Simulation summary

compound; space group; case; functional; remark; result; experiment
monoclinic ZrO2; #14; N_{i}, total magnetic moment 0 μB for q = +5 and 1 μB for q = +4, metastable configuration at q = +5; r2SCAN; "one charge is never the lowest (negative U); an unsure charge correction; one charge would lose its carrier to a band; the host itself traps this carrier about as well; this method missed its lab check"; "ε(4+/5+) − Ev -0.29 eV; Ec − ε(4+/5+) 4.44 eV"; -
cubic GaP; -; Mn_{Ga}; r2SCAN with HSE06 band edges; "less sure for a partly filled d or f shell; this method missed its lab check"; "ε(−/0) − Ev 0.39 eV; Ec − ε(−/0) 1.87 eV"; GaP (F-43m): defect level above the valence band 0.4 eV (for Mn, deep acceptor), defect level above the valence band 400 meV (for Mn, acceptor, Mn3+ (d4))
4H-SiC; -; O_{i}–C_{i} complex, N↑ − N↓ equivalent to 0 μB at q = +2 and 1 μB at q = +1; r2SCAN; this method missed its lab check; "ε(+/2+) − Ev 0.78 eV; Ec − ε(+/2+) 1.83 eV"; -
zinc-blende CdTe; F-43m; interstitial Te, net spin 0 μB at charge +2 and 1 μB at charge +1; r2SCAN; "the same atoms are lower as another defect; one charge would lose its carrier to a band; this method missed its lab check"; "ε(+/2+) − Ev -0.15 eV; Ec − ε(+/2+) 1.32 eV"; -
zircon-type HfSiO4; -; H_{i}–Ti_{Hf} complex, most stable geometry for each charge state; r2SCAN; "the pair may not be bound; not checked against measurements"; "ε(2−/0) − Ev 4.35 eV; dε(0/-2)/dP, referenced to the VBM 8 meV/GPa; pressure derivative of the (0/-2) level depth below the conduction-band minimum 17 meV/GPa"; -
monoclinic HfO2; #14; Cu_{i}–Sc_{Hf} complex, most stable geometry for each charge state; HSE06; not checked against measurements; "ε(0/+) − Ev 2.84 eV; dε(+1/0)/dP, referenced to the VBM -1 meV/GPa; pressure derivative of the (+1/0) level depth below the conduction-band minimum 1 meV/GPa"; -
HfZrO4; #2; Rh_{Zr}, alloy with ordered site occupancies; DD-RSH-CAM; less sure for a partly filled d or f shell; "ε(0/+) − Ev 1.62 eV; Ec − ε(0/+) 4.91 eV; ε(−/0) − Ev 2.26 eV; Ec − ε(−/0) 4.26 eV; ε(2−/−) − Ev 4.55 eV; Ec − ε(2−/−) 1.98 eV"; -
rhodium interstitial in amorphous TiSi2O6; -; averaged over the lowest-energy site in each cell; r2SCAN+rVV10 on r2SCAN geometries; "not checked against measurements; a learned potential made the glass"; "ε(2+/3+) − Ev 0.86 eV; ε(+/2+) − Ev 1.40 eV; ε(0/+) − Ev 2.65 eV; ε(−/0) − Ev 3.25 eV"; -